[PBEsol] Sr2ZrSnO6 (No. 87): calculated band-gap energy = 4.11 eV
[r2SCAN+D3(BJ)] purple plague (AuAl2) (Fm-3m): N(E) within ~0.2 eV of E_F = 0.294 states/eV per atom, average electron speed at the Fermi level = 11.29 10⁵ m/s
[RPBE] Mg4TeSe3 (No. 160), biaxially strained by -1% in the (0001) plane: E(ε) − E(0) = 1.430 meV/atom, mean in-plane stress σ_∥ (positive = tensile) = -0.767 GPa
[optB86b-vdW] Ru2Ni (No. 129): mean atomic volume = 12.7 Å3/atom